DFT results

## amorphous Al34B33Si33 oxide
r2SCAN+rVV10 results
remark: a learned potential made the glass
density: 2.332 g/cm³
Young's modulus: 65.549 GPa
mean coordination of the cations: 3.790
mean bond length: 1.615 Å
formation energy: -2.870 eV/atom

## amorphous germanium-selenium-sulfur (38 at.% Ge, 34 at.% Se and 28 at.% S)
r2SCAN meta-GGA results
remark: a learned potential made the glass
static dielectric constant: 9.635